Task: estimate the vdW-DF2 result for benzotriazole adsorbed on bare cubic TaN(100), distorted (molecular adsorption, coverage 0.65 nm⁻²) (remark: the thin slab distorts; the surface is metastable, as it has a lower form).
Answer: shortest bond from adsorbate N to surface Ta 2.13 Å